Calculations on layered hexagonal (held flat) AlN with Sc on 16.7% of the cation sites, with the dopants confined to every second basal plane (stress-free, Al40Sc8N48 cell) with HSE06 on r²SCAN+rVV10 geometries (remark: not checked against measurements) yield a valence-band-edge shift from the wurtzite phase, referenced to the anions of 1.37 eV and a conduction band edge position relative to the wurtzite conduction band edge, aligned at the anions of 0.18 eV.

With HSE06 on r²SCAN+rVV10 geometries, we obtain for zincblende Al₀.₆₇Sc₀.₃₃N with 2.08% Lu cation substitution (fully relaxed, single Al₃₁Sc₁₆LuN₄₈ SQS) (remark: not checked against measurements) a valence-band-edge shift from the wurtzite phase, referenced to the anions of -0.13 eV and a conduction band edge position relative to the wurtzite conduction band edge, aligned at the anions of -0.75 eV.

With HSE06 on r²SCAN+rVV10 geometries, we obtain for zincblende GaN with 50% Sc cation substitution (fully relaxed, single Ga₂₄Sc₂₄N₄₈ SQS) (remark: not checked against measurements) a valence-band-edge shift from the wurtzite phase, referenced to the anions of -0.18 eV and a conduction band edge position relative to the wurtzite conduction band edge, aligned at the anions of -0.25 eV.

With HSE06 on r²SCAN+rVV10 geometries, we obtain for rock-salt Al₀.₈₃Sc₀.₁₇N doped with 8.33 at.% Y (cation basis) (fully relaxed, single Al₃₆Sc₈Y₄N₄₈ SQS) (remark: not checked against measurements) a valence-band-edge shift from the wurtzite phase, referenced to the anions of 1.10 eV and a conduction band edge position relative to the wurtzite conduction band edge, aligned at the anions of -0.88 eV.

With HSE06 on r²SCAN+rVV10 geometries, we obtain for rock-salt GaN doped with 25 at.% Y (cation basis) (fully relaxed, single Ga₃₆Y₁₂N₄₈ SQS) (remark: not checked against measurements) a valence-band-edge shift from the wurtzite phase, referenced to the anions of 0.47 eV and a conduction band edge position relative to the wurtzite conduction band edge, aligned at the anions of 0.13 eV.

Calculations on rock-salt AlN doped with 4.17 at.% Lu (cation basis) (fully relaxed, single Al₄₆Lu₂N₄₈ SQS) with HSE06 on r²SCAN+rVV10 geometries (remark: not checked against measurements) yield a valence-band-edge shift from the wurtzite phase, referenced to the anions of 0.97 eV and a conduction band edge position relative to the wurtzite conduction band edge, aligned at the anions of 0.90 eV.

With HSE06 on r²SCAN+rVV10 geometries, we obtain for rocksalt AlN co-doped with 4.17% Hf on the cation sublattice and 4.17% C on the anion sublattice (fully relaxed, single Al₄₆Hf₂C₂N₄₆ SQS) (remark: not checked against measurements) a valence-band-edge shift from the wurtzite phase, referenced to the anions of 0.68 eV and a conduction band edge position relative to the wurtzite conduction band edge, aligned at the anions of 0.23 eV.

With HSE06 on r²SCAN+rVV10 geometries, we obtain for h-BN-like Al₀.₈₃Sc₀.₁₇N with 16.7% La substitution on the cation sublattice, layers constrained to be planar (fully relaxed, single Al₃₂Sc₈La₈N₄₈ SQS) (remark: not checked against measurements) a valence-band-edge shift from the wurtzite phase, referenced to the anions of 0.50 eV and a conduction band edge position relative to the wurtzite conduction band edge, aligned at the anions of -0.42 eV.

With HSE06 on r²SCAN+rVV10 geometries, we obtain for GaN:Ca,Si (8.33 and 8.33 cat%, respectively), layered hexagonal structure with the layers fixed flat (fully relaxed, single Ga₄₀Ca₄Si₄N₄₈ SQS) (remark: not checked against measurements) a valence-band-edge shift from the wurtzite phase, referenced to the anions of 0.24 eV and a conduction band edge position relative to the wurtzite conduction band edge, aligned at the anions of -0.04 eV.

Calculations on layered hexagonal Al₀.₈₃Sc₀.₁₇N kept flat, O substituting on 12.5% of the anion sites, with vacancies on 4.17% of the cation sites compensating (fully relaxed, single Al₃₈Sc₈N₄₂O₆ SQS) with HSE06 on r²SCAN+rVV10 geometries (remark: not checked against measurements) yield a valence-band-edge shift from the wurtzite phase, referenced to the anions of 0.37 eV and a conduction band edge position relative to the wurtzite conduction band edge, aligned at the anions of -0.20 eV.

With HSE06 on r²SCAN+rVV10 geometries, we obtain for layered hexagonal (held flat) GaN with Sc on 25% of the cation sites, with the dopants filling whole columns along c (stress-free, Ga36Sc12N48 cell) (remark: not checked against measurements) a valence-band-edge shift from the wurtzite phase, referenced to the anions of 0.81 eV and a conduction band edge position relative to the wurtzite conduction band edge, aligned at the anions of -0.17 eV.

With HSE06 on r²SCAN+rVV10 geometries, we obtain for layered h-GaN (constrained flat) with 41.7% Sc on the cation sublattice and the dopants restricted to every other c-plane (relaxed lattice, Ga₂₈Sc₂₀N₄₈ simulation cell) (remark: not checked against measurements) a valence-band-edge shift from the wurtzite phase, referenced to the anions of 1.08 eV and a conduction band edge position relative to the wurtzite conduction band edge, aligned at the anions of -0.63 eV.

With HSE06 on r²SCAN+rVV10 geometries, we obtain for layered hexagonal (held flat) GaN with Mg on 6.25% of the cation sites and compensating vacancies on 2.08% of the N sites (stress-free, one quasi-random Ga45Mg3N47 cell) (remark: not checked against measurements) a valence-band-edge shift from the wurtzite phase, referenced to the anions of 0.51 eV and a conduction band edge position relative to the wurtzite conduction band edge, aligned at the anions of 0.24 eV.

With HSE06 on r²SCAN+rVV10 geometries, we obtain for layered hexagonal (held flat) Al0.67Sc0.33N with B on 2.08% of the cation sites (stress-free, one quasi-random Al31Sc16BN48 cell) (remark: not checked against measurements) a valence-band-edge shift from the wurtzite phase, referenced to the anions of 1.08 eV and a conduction band edge position relative to the wurtzite conduction band edge, aligned at the anions of -0.35 eV.

Calculations on rocksalt AlN co-doped with 8.33% Hf on the cation sublattice and 8.33% C on the anion sublattice (fully relaxed, single Al₄₄Hf₄C₄N₄₄ SQS) with HSE06 on r²SCAN+rVV10 geometries (remark: not checked against measurements) yield a valence-band-edge shift from the wurtzite phase, referenced to the anions of 0.65 eV and a conduction band edge position relative to the wurtzite conduction band edge, aligned at the anions of -0.17 eV.

Calculations on cation-vacancy-compensated O-doped zinc blende GaN (O on 12.5% of anion sites, vacancies on 4.17% of cation sites) (relaxed lattice, Ga₄₆N₄₂O₆ simulation cell) with HSE06 on r²SCAN+rVV10 geometries (remark: not checked against measurements) yield a valence-band-edge shift from the wurtzite phase, referenced to the anions of -0.01 eV and a conduction band edge position relative to the wurtzite conduction band edge, aligned at the anions of -0.22 eV.

With HSE06 on r²SCAN+rVV10 geometries, we obtain for AlN:Ca,Si (4.17 and 4.17 cat%, respectively), layered hexagonal structure with the layers fixed flat (fully relaxed, single Al₄₄Ca₂Si₂N₄₈ SQS) (remark: not checked against measurements) a valence-band-edge shift from the wurtzite phase, referenced to the anions of 0.76 eV and a conduction band edge position relative to the wurtzite conduction band edge, aligned at the anions of 0.15 eV.

Calculations on zincblende GaN with 33.3% Er cation substitution (fully relaxed, single Ga₃₂Er₁₆N₄₈ SQS) with HSE06 on r²SCAN+rVV10 geometries (remark: not checked against measurements; 4f levels left out) yield a valence-band-edge shift from the wurtzite phase, referenced to the anions of -0.03 eV and a conduction band edge position relative to the wurtzite conduction band edge, aligned at the anions of -0.09 eV.

With HSE06 on r²SCAN+rVV10 geometries, we obtain for layered hexagonal (held flat) GaN with Zn on 8.33% of the cation sites and Ti on 8.33% of the cation sites (stress-free, one quasi-random Ga40Zn4Ti4N48 cell) (remark: not checked against measurements) a valence-band-edge shift from the wurtzite phase, referenced to the anions of 0.29 eV and a conduction band edge position relative to the wurtzite conduction band edge, aligned at the anions of 0.25 eV.

Calculations on rock salt GaN with Mg on 8.33% of the cation sites and Nb on 4.17% of the cation sites (stress-free, one quasi-random Ga42Mg4Nb2N48 cell) with HSE06 on r²SCAN+rVV10 geometries (remark: not checked against measurements) yield a valence-band-edge shift from the wurtzite phase, referenced to the anions of 0.11 eV and a conduction band edge position relative to the wurtzite conduction band edge, aligned at the anions of -0.66 eV.

Calculations on h-BN-like AlN with 18.8% Ge and 6.25% compensating vacancies on the cation sublattice, constrained to be planar (fully relaxed, single Al₃₆Ge₉N₄₈ SQS) with HSE06 on r²SCAN+rVV10 geometries (remark: not checked against measurements) yield a valence-band-edge shift from the wurtzite phase, referenced to the anions of 0.11 eV and a conduction band edge position relative to the wurtzite conduction band edge, aligned at the anions of -0.15 eV.

Calculations on rock-salt GaN doped with 50 at.% Er (cation basis) (fully relaxed, single Ga₂₄Er₂₄N₄₈ SQS) with HSE06 on r²SCAN+rVV10 geometries (remark: not checked against measurements; 4f levels left out) yield a valence-band-edge shift from the wurtzite phase, referenced to the anions of 0.59 eV and a conduction band edge position relative to the wurtzite conduction band edge, aligned at the anions of 0.03 eV.

Calculations on rock-salt AlN doped with 16.7 at.% In (cation basis) (fully relaxed, single Al₄₀In₈N₄₈ SQS) with HSE06 on r²SCAN+rVV10 geometries (remark: not checked against measurements) yield a valence-band-edge shift from the wurtzite phase, referenced to the anions of 0.73 eV and a conduction band edge position relative to the wurtzite conduction band edge, aligned at the anions of 1.34 eV.

Calculations on cubic rocksalt (B1) GaN with zinc and silicon substituting 12.5% and 12.5% of the cations, respectively (fully relaxed, single Ga₃₆Zn₆Si₆N₄₈ SQS) with HSE06 on r²SCAN+rVV10 geometries (remark: not checked against measurements) yield a valence-band-edge shift from the wurtzite phase, referenced to the anions of 0.03 eV and a conduction band edge position relative to the wurtzite conduction band edge, aligned at the anions of -0.87 eV.